Relaxed structures from a DFT study of NiCp2 adsorbed on Al-terminated Ni2Al3(10-11)

They can include metastable forms and reference structures, such as a clean host or a free molecule. Learned potentials proposed many of the starting structures, and made any amorphous part.

A slab (Al96C10H10Ni49), relaxed in rev-vdW-DF2 with the first 80 atoms held:
165
Lattice="14.4624 0 0 -5.5086 13.3723 0 0 0 27.5" pbc="T T F"
Al 3.022 0.398 6
Al 11.372 2.069 6
Al 5.26 3.741 6
Al -0.852 5.412 6
Al 7.498 7.084 6
Al 1.386 8.755 6
Al 9.737 10.427 6
Al 3.625 12.099 6
Al 5.679 1.039 6.107
Al 8.526 1.554 6.054
Al -0.432 2.711 6.107
Al 2.414 3.226 6.054
Al 7.918 4.382 6.107
Al 10.764 4.897 6.054
Al 1.806 6.054 6.107
Al 4.652 6.569 6.054
Al 10.156 7.725 6.107
Al -1.46 8.24 6.054
Al 4.044 9.397 6.107
Al 6.891 9.912 6.054
Al -2.068 11.068 6.107
Al 0.779 11.583 6.054
Al 6.283 12.74 6.107
Al -5.333 13.255 6.054
Ni 1.365 1.507 7.418
Ni 9.716 3.178 7.418
Ni 3.604 4.85 7.418
Ni -2.508 6.521 7.418
Ni 5.842 8.193 7.418
Ni -0.27 9.864 7.418
Ni 8.081 11.536 7.418
Ni 1.969 13.207 7.418
Ni 10.133 0.478 7.528
Ni 4.022 2.149 7.528
Ni 12.372 3.821 7.528
Ni 6.26 5.492 7.528
Ni 0.148 7.164 7.528
Ni 8.498 8.835 7.528
Ni 2.386 10.507 7.528
Ni -3.725 12.178 7.528
Al 5.819 0.945 8.839
Al -0.292 2.617 8.839
Al 8.058 4.288 8.839
Al 1.946 5.96 8.839
Al 10.296 7.631 8.839
Al 4.184 9.303 8.839
Al -1.928 10.974 8.839
Al 6.423 12.646 8.839
Al 2.973 0.43 8.892
Al 8.477 1.587 8.946
Al 11.324 2.102 8.892
Al 2.365 3.258 8.946
Al 5.212 3.773 8.892
Al 10.716 4.929 8.946
Al -0.9 5.445 8.892
Al 4.604 6.601 8.946
Al 7.45 7.116 8.892
Al -1.508 8.273 8.946
Al 1.338 8.788 8.892
Al 6.843 9.944 8.946
Al 9.689 10.459 8.892
Al 0.73 11.616 8.946
Al 3.577 12.131 8.892
Al -5.381 13.287 8.946
Ni 10.275 0.383 10.257
Ni 4.163 2.054 10.257
Ni 12.514 3.726 10.257
Ni 6.402 5.397 10.257
Ni 0.29 7.069 10.257
Ni 8.64 8.74 10.257
Ni 2.529 10.412 10.257
Ni -3.583 12.083 10.257
Ni 12.932 1.025 10.366
Ni 6.82 2.696 10.366
Ni 0.708 4.368 10.366
Ni 9.058 6.04 10.366
Ni 2.946 7.711 10.366
Ni -3.166 9.383 10.366
Ni 5.185 11.054 10.366
Ni -0.927 12.726 10.366
Al 8.613 1.498 11.646
Al 10.836 4.838 11.637
Al 0.857 11.539 11.641
Al 5.797 0.961 11.712
Al -0.316 2.644 11.731
Al 2.497 3.187 11.65
Al 5.16 3.794 11.735
Al 8.011 4.318 11.741
Al 4.75 6.497 11.714
Al 10.274 7.646 11.703
Al -1.378 8.186 11.66
Al 1.297 8.833 11.747
Al 4.16 9.313 11.721
Al 6.962 9.85 11.653
Al -1.962 10.999 11.717
Al 6.398 12.661 11.723
Al -5.248 13.204 11.651
Al 2.941 0.463 11.785
Al 11.295 2.122 11.779
Al -0.956 5.465 11.76
Al 1.888 5.996 11.773
Al 7.413 7.152 11.771
Al 9.647 10.482 11.78
Al 3.539 12.152 11.781
Ni 13.116 0.91 13.209
Ni 7.011 2.577 13.187
Ni 0.895 4.262 13.233
Ni 3.552 4.927 13.243
Ni 9.234 5.912 13.191
Ni 3.091 7.591 13.184
Ni -3.004 9.267 13.216
Ni 5.361 10.931 13.218
Ni -0.748 12.615 13.209
Ni 1.293 1.577 13.296
Ni 9.653 3.224 13.277
Ni -2.61 6.593 13.261
Ni 5.726 8.216 13.309
Ni -0.373 9.93 13.252
Ni 7.992 11.58 13.292
Ni 1.879 13.265 13.286
Al 8.785 1.38 14.439
Al 2.742 3.075 14.424
Al 5.346 3.86 14.396
Al 11.066 4.72 14.413
Al -0.801 5.472 14.444
Al 10.006 7.778 14.442
Al 1.347 8.684 14.416
Al 7.177 9.664 14.418
Al 1.06 11.372 14.411
Al -5.065 13.083 14.433
Al 3.044 0.402 14.502
Al 5.584 1.144 14.454
Al 11.4 2.053 14.494
Al -0.498 2.786 14.488
Al 7.937 4.368 14.538
Al 7.406 6.941 14.457
Al -1.238 8.09 14.468
Al 3.929 9.441 14.461
Al 9.752 10.425 14.497
Al -2.134 11.121 14.476
Al 3.642 12.091 14.492
Al 6.221 12.781 14.482
Al 1.876 5.992 14.692
Al 4.689 6.526 14.764
C 2.503 5.994 16.668
C 4.016 6.333 16.724
H 1.872 6.738 17.179
H 4.235 7.284 17.235
C 3.721 4.016 17.324
H 1.481 4.054 17.284
C 2.416 4.625 17.26
H 3.969 2.954 17.356
C 4.621 5.138 17.383
H 5.701 5.028 17.513
Ni 3.424 4.848 19.01
H 1.106 5.645 20.455
H 3.247 7.304 20.47
C 2.144 5.35 20.582
C 3.268 6.224 20.589
C 2.613 4.007 20.802
C 4.436 5.412 20.754
H 5.461 5.772 20.783
H 1.988 3.119 20.86
C 4.024 4.049 20.921
H 4.683 3.2 21.079

A slab (Al96C10H10Ni49), relaxed in rev-vdW-DF2 with the first 80 atoms held:
165
Lattice="14.4624 0 0 -5.5086 13.3723 0 0 0 27.5" pbc="T T F"
Al 3.022 0.398 6
Al 11.372 2.069 6
Al 5.26 3.741 6
Al -0.852 5.412 6
Al 7.498 7.084 6
Al 1.386 8.755 6
Al 9.737 10.427 6
Al 3.625 12.099 6
Al 5.679 1.039 6.107
Al 8.526 1.554 6.054
Al -0.432 2.711 6.107
Al 2.414 3.226 6.054
Al 7.918 4.382 6.107
Al 10.764 4.897 6.054
Al 1.806 6.054 6.107
Al 4.652 6.569 6.054
Al 10.156 7.725 6.107
Al -1.46 8.24 6.054
Al 4.044 9.397 6.107
Al 6.891 9.912 6.054
Al -2.068 11.068 6.107
Al 0.779 11.583 6.054
Al 6.283 12.74 6.107
Al -5.333 13.255 6.054
Ni 1.365 1.507 7.418
Ni 9.716 3.178 7.418
Ni 3.604 4.85 7.418
Ni -2.508 6.521 7.418
Ni 5.842 8.193 7.418
Ni -0.27 9.864 7.418
Ni 8.081 11.536 7.418
Ni 1.969 13.207 7.418
Ni 10.133 0.478 7.528
Ni 4.022 2.149 7.528
Ni 12.372 3.821 7.528
Ni 6.26 5.492 7.528
Ni 0.148 7.164 7.528
Ni 8.498 8.835 7.528
Ni 2.386 10.507 7.528
Ni -3.725 12.178 7.528
Al 5.819 0.945 8.839
Al -0.292 2.617 8.839
Al 8.058 4.288 8.839
Al 1.946 5.96 8.839
Al 10.296 7.631 8.839
Al 4.184 9.303 8.839
Al -1.928 10.974 8.839
Al 6.423 12.646 8.839
Al 2.973 0.43 8.892
Al 8.477 1.587 8.946
Al 11.324 2.102 8.892
Al 2.365 3.258 8.946
Al 5.212 3.773 8.892
Al 10.716 4.929 8.946
Al -0.9 5.445 8.892
Al 4.604 6.601 8.946
Al 7.45 7.116 8.892
Al -1.508 8.273 8.946
Al 1.338 8.788 8.892
Al 6.843 9.944 8.946
Al 9.689 10.459 8.892
Al 0.73 11.616 8.946
Al 3.577 12.131 8.892
Al -5.381 13.287 8.946
Ni 10.275 0.383 10.257
Ni 4.163 2.054 10.257
Ni 12.514 3.726 10.257
Ni 6.402 5.397 10.257
Ni 0.29 7.069 10.257
Ni 8.64 8.74 10.257
Ni 2.529 10.412 10.257
Ni -3.583 12.083 10.257
Ni 12.932 1.025 10.366
Ni 6.82 2.696 10.366
Ni 0.708 4.368 10.366
Ni 9.058 6.04 10.366
Ni 2.946 7.711 10.366
Ni -3.166 9.383 10.366
Ni 5.185 11.054 10.366
Ni -0.927 12.726 10.366
Al 8.614 1.508 11.649
Al 2.487 3.166 11.642
Al 10.839 4.83 11.65
Al -1.377 8.2 11.635
Al 6.974 9.852 11.64
Al 0.862 11.527 11.644
Al 5.8 0.957 11.707
Al 8.027 4.307 11.731
Al 1.912 5.973 11.729
Al 4.733 6.509 11.653
Al 10.27 7.651 11.699
Al 4.158 9.318 11.72
Al -1.96 11 11.729
Al 6.415 12.649 11.689
Al -5.24 13.204 11.653
Al 2.946 0.457 11.766
Al 11.291 2.116 11.833
Al -0.345 2.66 11.767
Al 5.17 3.793 11.773
Al -0.941 5.49 11.757
Al 7.412 7.14 11.774
Al 1.306 8.809 11.78
Al 9.651 10.482 11.767
Al 3.543 12.155 11.785
Ni 13.095 0.93 13.183
Ni 1.3 1.539 13.244
Ni 6.988 2.576 13.197
Ni 0.89 4.228 13.235
Ni 9.228 5.932 13.195
Ni -2.609 6.604 13.229
Ni 3.112 7.59 13.208
Ni -2.984 9.271 13.199
Ni 5.373 10.923 13.208
Ni 8.007 11.582 13.248
Ni -0.744 12.599 13.204
Ni 9.643 3.234 13.29
Ni 3.524 4.905 13.279
Ni 5.757 8.245 13.281
Ni -0.34 9.91 13.28
Ni 1.879 13.265 13.274
Al 8.802 1.379 14.424
Al 2.719 3.009 14.409
Al 11.011 4.755 14.43
Al -0.894 5.332 14.441
Al 4.884 6.41 14.45
Al 10.062 7.799 14.45
Al -1.176 8.02 14.406
Al 7.206 9.71 14.409
Al 1.065 11.4 14.427
Al 6.239 12.792 14.416
Al 2.998 0.328 14.468
Al 5.58 1.099 14.458
Al 5.303 3.761 14.48
Al 7.904 4.39 14.511
Al 1.706 6.083 14.489
Al 7.493 7.033 14.484
Al 1.406 8.733 14.5
Al 3.975 9.451 14.481
Al 9.789 10.476 14.472
Al -2.083 11.076 14.508
Al 3.666 12.113 14.497
Al -5.169 13.132 14.479
Al -0.337 2.648 14.648
Al 11.407 2.091 14.672
C -0.814 2.26 16.616
C 12.121 1.988 16.655
H 7.948 12.195 16.946
C 7.77 13.27 17.021
H 0.874 0.803 17.103
C -0.207 0.971 17.071
C 12.018 0.594 17.168
H 11.551 2.728 17.237
H -0.505 3.128 17.22
H 11.06 0.076 17.273
Ni 13.255 0.562 18.795
H 0.395 2.259 20.422
C 14.43 0.046 20.495
C -0.335 1.454 20.468
C 12.715 1.607 20.527
H 12.166 2.544 20.538
H -4.545 12.984 20.468
H 11.081 0.06 20.587
C 12.143 0.289 20.553
H 7.583 11.625 20.6
C 7.697 12.705 20.571

A slab (Al96C10H10Ni49), relaxed in rev-vdW-DF2 with the first 80 atoms held:
165
Lattice="14.4624 0 0 -5.5086 13.3723 0 0 0 27.5" pbc="T T F"
Al 3.022 0.398 6
Al 11.372 2.069 6
Al 5.26 3.741 6
Al -0.852 5.412 6
Al 7.498 7.084 6
Al 1.386 8.755 6
Al 9.737 10.427 6
Al 3.625 12.099 6
Al 5.679 1.039 6.107
Al 8.526 1.554 6.054
Al -0.432 2.711 6.107
Al 2.414 3.226 6.054
Al 7.918 4.382 6.107
Al 10.764 4.897 6.054
Al 1.806 6.054 6.107
Al 4.652 6.569 6.054
Al 10.156 7.725 6.107
Al -1.46 8.24 6.054
Al 4.044 9.397 6.107
Al 6.891 9.912 6.054
Al -2.068 11.068 6.107
Al 0.779 11.583 6.054
Al 6.283 12.74 6.107
Al -5.333 13.255 6.054
Ni 1.365 1.507 7.418
Ni 9.716 3.178 7.418
Ni 3.604 4.85 7.418
Ni -2.508 6.521 7.418
Ni 5.842 8.193 7.418
Ni -0.27 9.864 7.418
Ni 8.081 11.536 7.418
Ni 1.969 13.207 7.418
Ni 10.133 0.478 7.528
Ni 4.022 2.149 7.528
Ni 12.372 3.821 7.528
Ni 6.26 5.492 7.528
Ni 0.148 7.164 7.528
Ni 8.498 8.835 7.528
Ni 2.386 10.507 7.528
Ni -3.725 12.178 7.528
Al 5.819 0.945 8.839
Al -0.292 2.617 8.839
Al 8.058 4.288 8.839
Al 1.946 5.96 8.839
Al 10.296 7.631 8.839
Al 4.184 9.303 8.839
Al -1.928 10.974 8.839
Al 6.423 12.646 8.839
Al 2.973 0.43 8.892
Al 8.477 1.587 8.946
Al 11.324 2.102 8.892
Al 2.365 3.258 8.946
Al 5.212 3.773 8.892
Al 10.716 4.929 8.946
Al -0.9 5.445 8.892
Al 4.604 6.601 8.946
Al 7.45 7.116 8.892
Al -1.508 8.273 8.946
Al 1.338 8.788 8.892
Al 6.843 9.944 8.946
Al 9.689 10.459 8.892
Al 0.73 11.616 8.946
Al 3.577 12.131 8.892
Al -5.381 13.287 8.946
Ni 10.275 0.383 10.257
Ni 4.163 2.054 10.257
Ni 12.514 3.726 10.257
Ni 6.402 5.397 10.257
Ni 0.29 7.069 10.257
Ni 8.64 8.74 10.257
Ni 2.529 10.412 10.257
Ni -3.583 12.083 10.257
Ni 12.932 1.025 10.366
Ni 6.82 2.696 10.366
Ni 0.708 4.368 10.366
Ni 9.058 6.04 10.366
Ni 2.946 7.711 10.366
Ni -3.166 9.383 10.366
Ni 5.185 11.054 10.366
Ni -0.927 12.726 10.366
Al 4.73 6.525 11.641
Al 6.978 9.855 11.646
Al 0.862 11.545 11.65
Al -5.262 13.196 11.637
Al 8.623 1.483 11.714
Al -0.315 2.631 11.703
Al 2.496 3.171 11.66
Al 5.17 3.819 11.747
Al 8.033 4.298 11.72
Al 10.835 4.836 11.653
Al 1.911 5.984 11.718
Al 10.271 7.646 11.724
Al -1.374 8.19 11.651
Al 4.162 9.319 11.712
Al -1.951 11.002 11.731
Al 3.525 12.151 11.736
Al 6.376 12.676 11.742
Al 2.917 0.45 11.76
Al 5.762 0.981 11.772
Al 11.286 2.137 11.771
Al -0.941 5.468 11.78
Al 7.413 7.137 11.781
Al 1.306 8.82 11.785
Al 9.66 10.48 11.779
Ni 13.107 0.897 13.191
Ni 6.964 2.577 13.183
Ni 0.87 4.252 13.216
Ni 9.235 5.916 13.218
Ni 3.125 7.601 13.209
Ni -2.982 9.268 13.208
Ni 5.376 10.935 13.187
Ni -0.74 12.619 13.232
Ni 1.917 13.285 13.243
Ni 1.263 1.578 13.261
Ni 9.599 3.202 13.309
Ni 3.501 4.915 13.252
Ni -2.597 6.565 13.292
Ni 5.753 8.25 13.286
Ni -0.342 9.934 13.295
Ni 8.018 11.582 13.277
Al 3.072 0.457 14.444
Al -0.584 2.764 14.442
Al 5.22 3.669 14.416
Al 11.051 4.649 14.418
Al 4.934 6.357 14.411
Al -1.192 8.069 14.433
Al 7.15 9.738 14.439
Al 1.108 11.432 14.423
Al 3.711 12.22 14.397
Al -5.032 13.078 14.413
Al 11.279 1.926 14.456
Al 2.636 3.075 14.468
Al 7.802 4.427 14.46
Al -0.836 5.411 14.497
Al 1.74 6.106 14.476
Al 7.515 7.077 14.492
Al 10.095 7.767 14.483
Al 1.408 8.758 14.502
Al 3.948 9.503 14.453
Al 9.765 10.41 14.494
Al -2.133 11.143 14.488
Al 6.303 12.725 14.539
Al 5.748 0.977 14.691
Al 8.56 1.514 14.764
C 6.375 0.98 16.667
C 7.886 1.33 16.724
H 5.737 1.72 17.176
H 8.096 2.286 17.23
H -0.142 12.405 17.281
C 2.097 12.386 17.334
C 0.787 12.984 17.26
C 8.497 0.143 17.393
H 2.353 11.326 17.37
H 9.577 0.042 17.528
Ni 1.786 13.226 19.014
H 6.159 2.086 20.404
C 6.631 1.119 20.555
H 8.816 1.615 20.641
H -0.618 13.069 20.562
C 0.455 13.226 20.64
C 8.027 0.869 20.68
C 1.433 12.209 20.887
C 2.708 12.83 20.894
H 1.232 11.149 21.011
H 3.664 12.333 21.037
